We ran r²SCAN on Ba₂PdGa₁₀ (101) (I4/mmm) (Ga termination above Ga, Ga, Ga and Ba) and found that its surface energy σ is 0.85 J m-2. We ran r²SCAN on B27 TiSi (210) (Si termination above Ti) and found that its surface energy σ is 1.59 J m-2. When CdZnTe₂ (001) (P-4m2) (half a plane of Cd termination above Te) is calculated with r2SCAN+rVV10, the surface energy σ is 0.54 J m-2. We ran r²SCAN on the (20-1) surface of Ta5Se8 (C2/m) (ending in half a plane of Ta over Se) and found that its surface energy σ is 0.64 J m-2.